DFT results

compound	symmetry	case	functional	remark	effective mass of electrons [m0]	measured
anatase TiO2	#141	-	GFN1-xTB (tight binding)	doubtful	1.04	electron mass = 1 m_e (anatase, smallest effective mass, slightly oxygen-deficient)
zinc-blende SiC	-	biaxially strained by +1.5% in the (110) plane	PBEsol	-	0.29	unstrained SiC (zincblende, F-43m): electron mass = 0.31 m_e
zinc-blende ZnSe	F-43m	at 1 GPa	mBJ	-	0.19	ZnSe (F-43m) at ambient pressure: electron mass = 0.16 m_e (zone-centre band edge, estimated for 0 K)
LaScO3	P-6m2	-	vdW-DF-C09	-	0.51	-
wurtzite AlSb	#186	-	PBEsol	-	0.15	AlSb (zincblende, F-43m): electron mass = 0.39 m_e
BAlN2	#115	-	LDA	-	0.42	-
ordered Ba0.75Sr0.25Cl2	#221	-	PBE	-	0.38	-
NaBiSe2	#166	with the lattice vectors of NaInSe2	PBEsol	-	0.16	-
CdZn2S2Te	#156	-	PBEsol	doubtful: the gap is so narrow that the bands may be inverted	0.09	-
ZnS	#216	with the lattice vectors of ZnSe	LDA	-	0.12	unstrained ZnS (zincblende, F-43m): electron mass = 0.34 m_e (average mass at zone centre)
zinc-blende GaP	-	biaxially strained by -0.8% in the (001) plane	PBEsol	-	0.30	GaP (F-43m): electron mass = 0.25 m_e (n-type, cyclotron mass, B along [100], pulsed-field cyclotron resonance)
ordered In0.5Ga0.5N	#160	-0.5% [0001] uniaxial strain	PBEsol	doubtful: the gap is so narrow that the bands may be inverted	0.04	-